Computed values

Task: estimate the DD-PBE0 on r2SCAN geometries result for a single Ni impurity atom in densified SiO2 glass (charge 0, mean over cells' lowest sites) (remark: not checked against measurements; the glass is a bond-switching model; this method may prefer other sites).
Answer: insertion energy relative to an isolated Ni atom -0.49 eV

Task: estimate the RPBE on r2SCAN geometries result for interstitial Ru in amorphous Ta50N32O18 (relaxed from the largest voids, mean over sites) (remark: not checked against measurements; a learned potential made the glass; an estimate, as the glass settled further at some sites; the glass settled further at some sites).
Answer: solution energy referenced to bulk Ru 0.96 eV

Task: estimate the optB86b-vdW on r2SCAN geometries result for calcium at the nickel position in Ni2Al3 [P-3m1] (rich limits set by the pure elements or spontaneous vacancies, ignoring other compounds) (remark: not checked against measurements).
Answer: heat of solution of bulk calcium at the Ni-rich limit 4.42 eV and heat of solution of bulk calcium at the Al-rich limit 2.88 eV

Task: estimate the RPBE on r2SCAN geometries result for iron at the silicon position in NiSi2 [Fm-3m] (remark: not checked against measurements).
Answer: solution energy of Fe relative to bulk Fe and bulk Si 0.22 eV

Q: What does optB86b-vdW on r2SCAN geometries give for silver at the niobium position in NbAl3 [I4/mmm] (rich limits set by the pure elements or spontaneous vacancies, ignoring other compounds) (remark: not checked against measurements)?
A: The heat of solution of bulk silver at the Nb-rich limit is 2.38 eV and the heat of solution of bulk silver at the Al-rich limit is 0.70 eV.

Task: estimate the r2SCAN+rVV10 result for one triplet O2 molecule in a-Nb2O5 (at one cell's lowest site, centred 2.83 Å from the nearest atom of the undisturbed glass, closest contact O to Nb 2.82 Å) (remark: not checked against measurements; a learned potential made the glass; the search can miss sites where the gas takes an electron or reacts).
Answer: E_sol (vs. free gas, < 0 if bound) -0.40 eV and E_sol(with ZPE) − E_sol(without ZPE) 0.03 eV

Q: What does RPBE on rescaled r2SCAN geometries give for B bound to the Ir vacancy in IrO2 [P42/mnm] (B next to 3 O, including the vacancy's formation, B taken from α-rhombohedral B, removed Ir referred to the pure element) (remark: not checked against measurements)?
A: The solution energy without ZPE correction is -1.84 eV.

Q: What does PBEsol on r2SCAN geometries give for a zinc interstitial in NbN [P-6m2] (remark: not checked against measurements)?
A: The solution energy of Zn relative to bulk Zn is 8.28 eV.

Q: What does PBEsol on r2SCAN geometries give for an interstitial Ge in PSG, P/Si = 0.125 (charge +1, Fermi level at mid-gap, mean over cells' lowest sites) (remark: not checked against measurements; the glass is a bond-switching model; the glass settled further in some cells)?
A: The solution energy referenced to bulk Ge is 2.53 eV and the insertion energy relative to an isolated Ge atom is -1.62 eV.

Task: estimate the RPBE on r2SCAN geometries result for V on Ti's site in Ti2AlC [P63/mmc] (remark: not checked against measurements).
Answer: solution energy of V relative to bulk V and bulk Ti 0.37 eV

Q: What does r2SCAN+rVV10 give for one NO molecule in organosilicate glass (SiCOH) with CH3/Si = 1 (Si22C22O33H66 model) (at one cell's lowest site, centred 1.07 Å from the nearest atom of the undisturbed glass, closest contact O to H 2.72 Å) (remark: not checked against measurements; the glass is a bond-switching model; the search can miss sites where the gas takes an electron or reacts)?
A: The E_sol (vs. free gas, < 0 if bound) is -0.28 eV and the E_sol(with ZPE) − E_sol(without ZPE) is 0.03 eV.

Task: estimate the RPBE on r2SCAN geometries result for bismuth at the niobium position in Nb2N [P-31m] (rich limits set by the pure elements or spontaneous vacancies, ignoring other compounds) (remark: not checked against measurements).
Answer: heat of solution of bulk bismuth at the Nb-rich limit 4.66 eV and heat of solution of bulk bismuth at the N-rich limit 3.45 eV